Ga4Se3S (Pmc21, orthorhombic) by HSE06+D3 => calculated direct gap Eg,dir 2.071 eV
AgAlTe2, (010) film, about 9 Å thick ({110} on the underlying cubic axes), with S for the outermost Te by HSE06 => calculated direct gap Eg,dir 2.314 eV
FrNa2SbS4 (I-42m, tetragonal) by r2SCAN => calculated direct gap Eg,dir 2.811 eV
CaZnSi(11-20) surface (P63/mmc, hexagonal), film thickness 8.4 Å by HSE06 => calculated direct gap Eg,dir 0.905 eV
Al2BAs3 (Imm2), (010) surface, 5.7 Å film by HSE06 => calculated direct gap Eg,dir 1.037 eV
Sr2AgBi(110) surface (Fm-3m, cubic), film thickness 5.6 Å by HSE12s => calculated direct gap Eg,dir 0.585 eV
Li2BaGeO4 (I-42m), (100) surface, 5.4 Å film by HSE06 => calculated direct gap Eg,dir 4.274 eV
Ga2SeS (P2/m, monoclinic), 2D sheet, layer count 1 by GW (G0W0 from PBEsol) => calculated direct gap Eg,dir 3.847 eV